DFT results

transition-state theory on optB88-vdW//r2SCAN+rVV10 gives tetrakis(ethylmethylamido)hafnium adsorbed on a full inhibitor layer of butylphosphonic acid (bound by BuPO3H2 + OH* → PC4H10O3* + H2O; 3.3 per nm²), less one molecule per cell, on amorphous HfO2 with 6.7 OH/nm² (A = 1.19 nm² per cell) (remark: not checked against measurements; one patch of a glass that a learned potential made; with estimated vibrations) an activation energy of non-dissociative desorption at 250 °C (Arrhenius) of 1.70 eV, a common logarithm of k_des in s⁻¹ for the molecularly adsorbed species leaving intact at 150 °C of 0.1, a common logarithm of k_des in s⁻¹ for the molecularly adsorbed species leaving intact at 250 °C of 4.0 and a common logarithm of k_des in s⁻¹ for the molecularly adsorbed species leaving intact at 350 °C of 6.7.
transition-state theory on optB88-vdW//r2SCAN+rVV10 gives (benzene)(1,3-cyclohexadiene)ruthenium adsorbed on amorphous Al2O3 with 7.2 OH per nm² (1.11 nm² cell) (remark: not checked against measurements; includes a surface proton's move; one patch of a glass that a learned potential made; the slab has a lower form) an activation energy of non-dissociative desorption at 250 °C (Arrhenius) of 0.99 eV, a common logarithm of k_des in s⁻¹ for the molecularly adsorbed species leaving intact at 150 °C of 5.7, a common logarithm of k_des in s⁻¹ for the molecularly adsorbed species leaving intact at 250 °C of 8.0, a common logarithm of k_des in s⁻¹ for the molecularly adsorbed species leaving intact at 350 °C of 9.5 and a common logarithm of k_des in s⁻¹ for the molecularly adsorbed species leaving intact at 450 °C of 10.6.